Calculated properties

Q: What does HSE12s give for the (10-10) surface of Nb2IrCo3 (P63/mmc) (12.3 Å film)?
A: The computed energy gap is 0.0 eV.

Q: What does DFT (PBEsol) give for neutral O in an interstitial position (O_i) in Ga5N2As3 (C2, No. 5) (30-atom simulation cell, with respect to the elemental phases)?
A: The E_f is -1.2 eV.

Q: What does rSCAN give for an In dopant on an Al site (InAl) in LaPd2Al3 (P6/mmm, No. 191) (16.7% In-doped)?
A: The electronic density of states near the Fermi level (within about 0.4 eV) is 0.446 states/eV per atom.

Q: What does HISS+SOC give for the (0001) surface of Na2Li2PbSb2 (R-3m) (8.4 Å film)?
A: The ionization energy is 2.7 eV.

Q: What does DFT (PBEsol) give for In substituting for Ta in NiTa2O6 (P42/mnm) (1 in 8)?
A: The substitution energy is 6.3 eV.

Task: estimate the DFT (r2SCAN) result for P substituting for Zn in wurtzite ZnO (P63mc) (1 in 24).
Answer: length of lattice vector a 3.248 Å, c-axis length 5.210 Å, mean distance between the dopant and its 4 nearest neighbours 2.009 Å and relative change in volume per atom 1.095 %

Q: What does r²SCAN0 give for a Br dopant on a Cl site (BrCl) in KO2Cl (Cmcm, No. 63) (sublattice concentration 1/8)?
A: The computed widest DOS gap near the Fermi level EF is 4.781 eV and the computed ε(lowest unoccupied) − ε(highest occupied) is 4.781 eV.

Task: estimate the DFT (r2SCAN) result for a Ga dopant on an Al site (GaAl) (next to 11 Al, 2 Cu, 1 Ir and 1 Ru) in RuIrCu2Al8 (C222, No. 21) (sublattice concentration 1/24).
Answer: substitution energy 0.3 eV

Q: What does r²SCAN+D3(BJ) give for an atomically thin sheet of Ti3Se2 (I4/mmm, No. 139) (1 monolayer)?
A: The cleaving energy is 0.6 J/m².

Task: estimate the DFT (PBEsol) result for the neutral Sr vacancy (VSr) (6-fold site) in Sr4HfO6 (R-3c, No. 167) (44-atom simulation cell, with respect to the elemental phases).
Answer: E_f 6.5 eV

Q: What does PBEsol+D3(BJ) give for the (010) surface of HgZn3Te4 (Cm) (8.7 Å film)?
A: The ionization energy is 5.2 eV.

Q: What does AM05 give for a neutral Zn interstitial (Zn_i) in Ca3ZnAl3Sn2 (P31m, No. 157) (27-atom simulation cell, with respect to the elemental phases) (remark: doubtful: it includes the strain energy of another functional's geometry)?
A: The E_f is 1.4 eV.

Q: What does HISS give for an atomically thin sheet of YInSe3 (R3m, No. 160) (1 monolayer)?
A: The computed energy gap is 1.4 eV.

Task: estimate the PET-MAD-S 1.6 (machine-learned potential) result for the neutral C vacancy (VC) (next to 3 Hf and 3 Mo) in Hf2Mo2C3 (P-1, No. 2) (35-atom simulation cell, with respect to the elemental phases).
Answer: E_f 1.8 eV

Q: What does MACE-MPA-0 (machine-learned potential) give for TiNbVIr (F-43m, No. 216)?
A: The bulk elastic modulus is 242 GPa.

Task: estimate the DFT (LDA) result for Cu substituting for Pt in PtGaGe (F-43m) (1 in 8).
Answer: electronic density of states near the Fermi level (within about 0.4 eV) 0.303 states/eV per atom